DFT results

## trigonal tungsten hexaiodide (P-31m, No. 162)
HSE06 with spin-orbit coupling results
signed inversion gap at the HSE06 level (positive if normal, negative if inverted): -0.37 eV
Eg (HSE06+SOC): 0.00 eV
HSE06 topological band gap: 0.00 eV